At the r²SCAN+rVV10 level, monoclinic ZrO$_{2}$, space group P21/c, doped with ytterbium (12.5% of cation sites) and containing 3.12% compensating oxygen vacancies (0 GPa, Zr$_{28}$Yb$_{4}$O$_{62}$ quasirandom supercell, single configuration) shows a mean Bader charge of Yb of 2.20 e, a mean Bader charge of Zr of 2.67 e and a mean Bader charge of O of -1.35 e.